First-principles data

compound; symmetry; method; result; observed
Co3AuN; Pm-3m; r²SCAN; "volumetric mass density 11.51 g/cc; E_hull (compound itself excluded from the hull) 23 meV atom⁻¹; cohesive energy per atom 4.46 eV/atom; total DOS at the Fermi energy 0.36 per eV per atom"; -
Sr2FeO2(BO3); P-421m; r2SCAN+U; "volumetric mass density 4.72 g/cc; E_hull (compound itself excluded from the hull) 52 meV atom⁻¹"; -
NaCl-type tin selenide; -; HSEsol; "volumetric mass density 6.27 g/cc; E_hull (compound itself excluded from the hull) 37 meV atom⁻¹"; SnSe (orthorhombic distorted rock salt, Pnma): density = 6.18 g/cm³ (300 K)
wurtzite zinc telluride; -; r²SCAN; "volumetric mass density 5.61 g/cc; E_hull (compound itself excluded from the hull) 6 meV atom⁻¹; cohesive energy per atom 2.43 eV/atom"; ZnTe (F-43m): density = 5.54 g/cm³ (286 K), cohesive energy = 2.4 eV per atom
Re2Os2P; P63/mmc; PBE; "volumetric mass density 18.43 g/cc; E_hull (compound itself excluded from the hull) 199 meV atom⁻¹; cohesive energy per atom 7.22 eV/atom; total DOS at the Fermi energy 0.62 per eV per atom"; -
AgGdCuI5; Cc; r²SCAN; "volumetric mass density 5.40 g/cc; E_hull (compound itself excluded from the hull) 27 meV atom⁻¹; cohesive energy per atom 3.05 eV/atom"; -
Li4AgCl5; C2/m; r²SCAN; "volumetric mass density 2.91 g/cc; E_hull (compound itself excluded from the hull) 16 meV atom⁻¹; cohesive energy per atom 3.34 eV/atom"; -
MnPtBe2; P4/mmm; r²SCAN; "volumetric mass density 9.88 g/cc; E_hull (compound itself excluded from the hull) 138 meV atom⁻¹; cohesive energy per atom 4.56 eV/atom; total DOS at the Fermi energy 0.38 per eV per atom"; -